1. bare Co(0001) surface, ordered monolayer of the phosphonic acid C11H23O3P (R-PO(OH)2 → RPO3H* + ½ H2, R = undec-10-enyl), 4.76 molecules per nm², 1 per cell: BEEF-vdW on rev-vdW-DF2 geometries (remark: this kind of calculation missed its lab check; such changes were mostly too negative) Φ_coated − Φ_uncoated -1.15 eV
2. amorphous multicomponent oxide with In, Ga and Zn cations in a mole ratio of 2:1:2, Ga atom (neighbours O at 1.82, 1.87, 1.91 and 1.96 Å; nearest metal Zn at 2.85 Å; 2.78 Å from the defect) at an O vacancy (charge +2; the missing O was bonded to 1 In and 2 Ga; nearest metals Ga at 2.6 Å, In at 2.7 Å, Ga at 2.8 Å, Zn at 3.3 Å and Ga at 3.3 Å): r2SCAN meta-GGA (remark: not checked against measurements; a learned potential made the glass; without the cell's charged background, about 0.2 eV higher per unit of positive charge; with the core hole its sign may differ) Ga 1s binding energy shift in the initial-state approximation, relative to the Ga mean in the pristine film 0.75 eV, change in the atom's initial-state Ga 1s binding energy on introducing the defect 0.41 eV
3. (0001) surface of β-Si₃N₄ terminated by NH₂ (6.0 nm⁻²) and NH (6.0 nm⁻²), etch step (*N)SiF3 + MeOH(g) → *NH + SiF3(OCH3)(g) (MeOH breaking the last Si-N back bond; once the site has reacted with 2 HF; the site also has a dative bond), 1.50 nm² cell: r²SCAN+rVV10 (remark: the reference surface relaxed to a lower form) d(N–H) of the new bond in the product 1.01 Å
4. rutile TiO2 (space group P42/mnm), interstitial H, charge +1, Cs symmetry: HSE06 at r²SCAN's lattice (remark: the perfect host has unstable modes in r2SCAN) H–O bond length at the defect 0.973 Å, d(H···O) from the defect H to the closest acceptor it faces 2.111 Å
5. pair of neutral C and N atoms in vacuum, lowest electronic state found, classical scattering by the repulsive part of the potential, by centre-of-mass energy: scalar-relativistic ωB97M-V (remark: not checked against measurements) transport cross-section σtr at E = 100 eV 1.13 Å², transport cross-section σtr at E = 300 eV 0.580 Å², transport cross-section σtr at E = 1000 eV 0.204 Å², transport cross-section σtr at E = 3000 eV 0.0664 Å²
6. diamond cubic Si (space group Fd-3m), interstitial Si, charge -1, spin 1/2, about C2v symmetry, nucleus: Si with 4 Si at 2.34 to 2.35 Å, 3.98 Å from the atom with the most spin, mean of 4 alike: r²SCAN on HSE06 geometries (remark: probably depends on the cell's size; sensitive to the k-mesh) N↑ − N↓ in the atom's Voronoi cell 0.010 electrons
7. indium monoarsenide (space group F4̄3m), Sb_As at the (110) APB, after sliding sideways from the ideal structure, charge 0: r2SCAN meta-GGA Bader charge of Sb at the site nearest the fault plane -0.26 e, shortest interatomic distance from Sb at the site adjacent to the fault plane (closest site) 2.617 Å, Q_Bader(Sb), far from the fault -0.57 e, Sb nearest-neighbour distance far from the fault plane 2.782 Å, relaxation volume at a bulk-like site far from the fault plane 11.9 Å³
8. reaction Si2H6* → SiH3SiH2* + H* on Si-terminated CoSi2(111) precovered with 5.4 SiCl per nm², 1.12 nm² cell: optB88-vdW//rev-vdW-DF2 (remark: the same calculation in rev-vdW-DF2 missed its lab check on clean surfaces' barriers) transition-state energy relative to the adsorbed reactant 0.79 eV, Ea of the reverse step, with the products adsorbed apart as the reference 1.21 eV, transition-state energy referenced to the vapor-phase reactant 0.16 eV
9. AlN(101̄0) with all top-layer Al and N atoms singly terminated by OH and H, respectively, etch step *Al + *OH + HBr(g) → *Al-Br + H2O(g) (HBr turning OH into H2O), 0.93 nm² cell: HSE06-D3(BJ)//r²SCAN+rVV10 (remark: the saddle covers only a later part of the step; the surface is metastable, as it has a lower form) calculated electronic band gap of the thin slab in the transition structure, with surface states included 5.82 eV
10. amorphous In-Ga-Zn oxide (In:Ga:Zn = 1:3:6), O atom (bonded to 1 In, 1 Ga and 1 Zn at 1.82 to 2.17 Å), defect-free, quenched sample 1: HSE06 on r²SCAN geometries (remark: such values missed their lab check; a learned potential made the glass) C_Q(¹⁷O) 5.10 MHz
11. 2-atom copper cluster on the (100) surface of copper, lowest form found, unreacted with the surface: RPBE (remark: the same calculation in r2SCAN+rVV10 missed its lab check) island binding energy per atom with respect to well-separated adatoms (> 0 if bound) 0.15 eV, single-atom removal energy, referenced to an isolated adatom on the surface 0.29 eV, E_f/atom, referenced to the bulk metal 0.40 eV, binding energy per atom relative to free atoms (positive = bound) 2.64 eV
12. the Σ3 (77-8)/(-1-14)[1-10] asymmetric tilt grain boundary in bcc W: LAK + Landauer transport (remark: the same calculation in r2SCAN missed its lab check) specific resistance 1.38 fΩ m², ⟨R⟩ for electrons impinging from the (778̄) grain 49.8 %, ⟨R⟩ for electrons impinging from the (1̄1̄4) grain 51.7 %, area-normalized Landauer conductance 0.3686 ×10¹⁵ S/m²
13. pyrrole adsorbed on α-quartz SiO2(0001) with 9.7 geminal silanols per nm², coverage 0.70 per nm², intact: r²SCAN+rVV10 deformation energy of the surface 0.27 eV, adsorbate preparation energy 0.01 eV, interaction energy of adsorbate and substrate frozen in their adsorbed geometries -0.79 eV, nonlocal vdW term of the adsorption energy -0.22 eV
14. α-gallium mononitride, vacancy on the gallium sublattice next to an iron-on-gallium substitution, charge -2, spin 3, about C1 symmetry, nucleus: Ga with 4 N at 1.92 to 1.96 Å, 4.5 Å from the atom with the most spin: HSE06 hybrid DFT CQ(⁶⁹Ga) 13.7 MHz, EFG asymmetry parameter η 0.20, N↑ − N↓ in the atom's Voronoi cell -0.004 electrons, integrated s spin density inside the atomic PAW sphere -0.006 electrons, p contribution to the site's PAW-sphere spin magnetisation -0.011 electrons, d-projected spin magnetization within the atom's PAW sphere 0.009 electrons
15. H diffusion into the Pd(100) surface, 1.6 H atoms/nm², from its most stable site up to 2.15 Å deep to that 2.15 to 4.3 Å deep: r²SCAN+rVV10 on rescaled rev-vdW-DF2 geometries overall energy barrier without zero-point correction 0.24 eV
16. pair of neutral Be and Ar atoms in vacuum, lowest electronic state found, relative to the separate atoms: scalar-relativistic MP2 (remark: not checked against measurements) V(r = 3.5 Å) 0.013 eV
17. hydroxylated monoclinic ZrO₂ (1̄11) surface with a bridging OH density of 4.5 nm⁻², HfCl4 adsorbed on a full inhibitor layer of ethanol (bound by EtOH + OH* → C2H5O* + H2O; 4.5 per nm²), 1.33 nm² cell, gas at 10 Pa: transition-state theory on r²SCAN+rVV10 (remark: not checked against measurements; with estimated vibrations) log10(θ) at adsorption-desorption equilibrium for the intact molecule, 250 °C, reactions ignored -9.2
18. Si₀.₅Ge₀.₅(100) 2×1 with a single Cl bonded to each dimer atom, etch step Cl2(g) → Cl (held as an anion, near the surface but with no covalent bond to it) + Cl (on the site's own Ge and its neighbour Si), with the surface's Ge-Si (the named bond) parted (the first reaction of Cl2 near the Ge-Si dimer bond of (*Si)2(*SiCl)GeCl), at a site where one Si atom starts bonded to Cl at 2.04, Ge at 2.38, Ge at 2.39, Ge at 2.46 Å, 1.22 nm² cell: HSE06-D3(BJ)//r²SCAN+rVV10 with a ωB97M-V cluster correction (remark: not checked against measurements; one random arrangement of the alloy) adsorption energy of the unreacted molecule (negative = exothermic) -0.18 eV, reaction energy from the separated reactants to the product 0.23 eV
19. clean (100)-oriented TiN surface, reaction Mo(PhEt)2 → C16H19Mo* + H* (by C-H scission, on the surface's metal atoms; Mo(PhEt)2 = bis(ethylbenzene)molybdenum), 1.16 nm² cell, gas at 10 Pa: transition-state theory on optB88-vdW//r²SCAN+rVV10 (remark: r2SCAN+rVV10 missed its lab check on sticking probabilities; a structure isn't fully relaxed; crowded by its periodic images) log10(k_rev/s⁻¹) at 250 °C 11.0, log10 of the fraction of impinging molecules that react at 250 °C -4.0
20. 4 ML MoS₂ with layer sequence (AbA)(BcB)(CaC)(AbA), sites lettered from the bottom, anions in capitals: r²SCAN+rVV10 (remark: not checked against measurements) VBM at Γ relative to the vacuum level above -5.611 eV, projected weight of the highest-energy valence band state on layer 1 from the bottom 5 %, projected weight of the highest-energy valence band state on layer 2 from the bottom 28 %, projected weight of the highest-energy valence band state on layer 3 from the bottom 48 %, projected weight of the highest-energy valence band state on layer 4 from the bottom 19 %, E_CBM at K w.r.t. the vacuum above the top surface -4.550 eV
21. wurtzite GaN alloyed with Ca and Ti at 8.33% and 8.33% of the cation sites, respectively, (0001) film at -2% biaxial strain, one quasi-random Ga40Ca4Ti4N48 cell: r²SCAN+rVV10 cell volume divided by the number of cation sites 23.02 Å³, axial ratio c/a 1.662, mean u parameter 0.3741, mean biaxial stress (tension positive) -7.7 GPa
22. Si-substituted ZrO₂ (monoclinic, P21/c) with a Si cation fraction of 6.25%, clamped to the polar phase's (111) plane at +3% biaxial strain, in its own lowest orientation, one quasi-random Zr30Si2O64 cell: GGA-PBEsol (remark: not checked against measurements) pseudocubic short-axis length 4.986 Å, intermediate pseudocubic lattice constant 5.187 Å, longest pseudocubic lattice parameter 5.291 Å
23. Zr₅Sn₃B (space group P6₃/mcm), r2SCAN structure: r²SCAN + spin-orbit coupling average Fermi velocity 3.48 ×10⁵ m/s
24. Co at the coincidence interface of Ru(0001) with bcc Ta(110), one solute atom per 0.76 nm², matched at 6:5 surface cells, rotated by 19.5°, Ta strained by 0.2% and -1.8%: GGA-PBEsol (remark: the same calculation in r2SCAN missed its lab check; an idealized interface, with no sites tried inside the Ta; the conductor would break within itself first) Rice-Wang embrittlement energy per solute atom, signed negative for embrittlers and positive for cohesion enhancers, solute ending up on the Ta fracture surface 0.26 eV